Compound & Space group & Theory & Estimated E$_{abs}$ (Eu²⁺, lowest 4f→5d) [eV] \\
\hline
monoclinic BaLu$_2$F$_8$ & C2/m, #12 & r2SCAN+U ΔSCF, scaled to measurement & 3.75 \\
triclinic Ba$_3$Si$_4$B$_4$O$_{17}$ & P1, #1 & r2SCAN+U ΔSCF, scaled to measurement & 3.11 \\
monoclinic Sr$_4$Lu$_6$O$_{13}$ & P2$_1$/m, #11 & r2SCAN+U ΔSCF, scaled to measurement & 1.94 \\
double perovskite barium indium tantalate & - & r2SCAN+U ΔSCF, scaled to measurement & 3.31 \\
cubic barium yttrium tantalate & - & r2SCAN+U ΔSCF, scaled to measurement & 3.33 \\
trigonal CaLu$_2$O$_2$F$_4$ & P-3m1, #164 & r2SCAN+U ΔSCF, scaled to measurement & 2.98 \\